{"compound": "trigonal SnPd7Te8", "space_group": "No. 156", "system": "close dopant pair", "method": "HSEsol", "remark": "doubtful: it includes the strain energy of another functional's geometry", "pair interaction energy E_int (negative values indicate attraction) [eV]": -0.181}
{"compound": "triclinic Cs4LiNi5S8", "space_group": "No. 1", "system": "middle dopant pair", "method": "PBEsol", "pair interaction energy E_int (negative values indicate attraction) [eV]": 0.003}
{"compound": "monoclinic Ca9Ag18Cd2Ga16", "space_group": "No. 8", "system": "middle dopant pair", "method": "MACE-MPA-0 (machine-learned potential)", "pair interaction energy E_int (negative values indicate attraction) [eV]": 0.034}
{"compound": "Al12GeP7As2Sb2", "space_group": "P1", "system": "close pair", "method": "r2SCAN+SOC", "remark": "doubtful: it includes the strain energy of another functional's geometry", "pair interaction energy E_int (negative values indicate attraction) [eV]": -0.222}
{"compound": "monoclinic AuSi7C8", "space_group": "No. 8", "system": "long dopant–dopant distance", "method": "PET-OMat-S (machine-learned potential)", "pair interaction energy E_int (negative values indicate attraction) [eV]": -1.422}
{"compound": "Ta7Nb7V7C12P2", "space_group": "P1", "system": "middle pair", "method": "HSE06", "remark": "doubtful: it includes the strain energy of another functional's geometry", "pair interaction energy E_int (negative values indicate attraction) [eV]": -0.013}
{"compound": "rhombohedral Pb4Sn4Se2SbTe5", "space_group": "No. 160", "system": "middle dopant pair", "method": "PBEsol", "pair interaction energy E_int (negative values indicate attraction) [eV]": 0.134}
{"compound": "orthorhombic BaNb6AgO9", "space_group": "No. 24", "system": "long dopant–dopant distance", "method": "HSE06", "remark": "doubtful: it includes the strain energy of another functional's geometry", "pair interaction energy E_int (negative values indicate attraction) [eV]": 0.164}
{"compound": "Sn2Bi10Se9O12", "space_group": "Cm", "system": "far pair", "method": "PET-OMat-S (machine-learned potential)", "remark": "doubtful: the cells may differ in a second way, such as a distortion that only some of them made, so their differences needn't come from the stated change", "pair interaction energy E_int (negative values indicate attraction) [eV]": 0.185}
{"compound": "monoclinic Zr7TaHg8", "space_group": "No. 12", "system": "long dopant–dopant distance", "method": "PET-OMat-S (machine-learned potential)", "remark": "doubtful: the cell, or its vacuum, may be too small for this result", "pair interaction energy E_int (negative values indicate attraction) [eV]": -0.039}
{"compound": "Mg7BiTe8", "space_group": "Cm", "system": "close pair", "method": "r2SCAN", "remark": "doubtful: the cell's symmetry or starting geometry may have kept it from a lower structure", "pair interaction energy E_int (negative values indicate attraction) [eV]": -1.433}
{"compound": "monoclinic Ba4Te2PS7", "space_group": "No. 8", "system": "middle dopant pair", "method": "HSE06", "remark": "doubtful: the reference from which the result counts may be unsound", "pair interaction energy E_int (negative values indicate attraction) [eV]": -0.964}